Calculated properties

r²SCAN+D3(BJ) gives In3TeS2 (P-3m1) a density of states N(E) averaged over approximately E_F ± 0.4 eV of 0.241 states/eV per atom.
r²SCAN+D3(BJ) gives ordered Zr0.2Ti0.8S2 (P-3m1, No. 164) a bulk modulus B_0 of 42 GPa.